DFT results

Formula & System & Theory & Remark & Result \\
\hline
Ru (0001), bare & reaction Ru(acac)2(CO)2 → Ru(acac)(CO)2* + acac* (Ru(acac)2(CO)2 = bis(acetylacetonato)dicarbonylruthenium) at a full inhibitor layer of butanethiol (bound by BuSH → C4H9S* + ½ H2; 5.7 per nm²), supercell area of 1.57 nm² & rev-vdW-DF2//r2SCAN+rVV10 & not checked against measurements; a structure isn't fully relaxed; a surface atom is drawn up, over an unknown barrier; from a constrained structure, not a true saddle & ΔE‡ relative to the separated reactants 7.63 eV; E_TS − E_IS, with the adsorbed state as initial state (IS) 8.15 eV; inhibitor-induced shift in transition-state energy (inhibited minus uninhibited surface, each at its best site) 10.36 eV \\
(0001) facet of hexagonal La2O3 bearing 10.0 hydroxyl (OH) groups per square nanometer & reaction MoO2Cl2 → MoO2Cl* + Cl* at a full inhibitor layer of aniline (bound by aniline + OH* → C6H6N* + H2O; 3.3 per nm²), supercell area of 1.20 nm² & r2SCAN+rVV10 & not checked against measurements; from a constrained structure, not a true saddle; the constraint may raise the top; the slab has a lower form; the surface has many forms, and lower ones may exist & ΔE‡ relative to the separated reactants 0.09 eV; E_TS − E_IS, with the adsorbed state as initial state (IS) 0.89 eV; inhibitor-induced shift in transition-state energy (inhibited minus uninhibited surface, each at its best site) 3.13 eV \\
bare TiN(100) & reaction [C6H5N]H* + MoO2(acac)2 → [C6H5N]MoO(OH)(acac)2* (MoO2(acac)2 = bis(acetylacetonato)dioxomolybdenum) at a full inhibitor layer of aniline (bound by aniline → C6H6N* + ½ H2; 4.5 per nm²), 1.78 nm² cell & rev-vdW-DF2//r2SCAN+rVV10 & not checked against measurements; from a constrained structure, not a true saddle; its electronic state is in doubt & ΔE‡ relative to the separated reactants 4.77 eV; E_TS − E_IS, with the adsorbed state as initial state (IS) 5.35 eV \\
W (110), bare & reaction MoCl5 → MoCl4* + Cl* at a full inhibitor layer of butanal (bound by butanal → C4H7O* + ½ H2; 4.0 per nm²), less one molecule per cell,, supercell area of 1.48 nm² & rev-vdW-DF2//r2SCAN+rVV10 & not checked against measurements; other bonds change too; the inhibitors move aside, over an unknown barrier & ΔE‡ relative to the separated reactants -3.27 eV; E_TS − E_IS, with the adsorbed state as initial state (IS) 0.79 eV; inhibitor-induced shift in transition-state energy (inhibited minus uninhibited surface, each at its best site) 2.87 eV; reaction energy with the products still adsorbed, referenced to the separated reactants -3.22 eV \\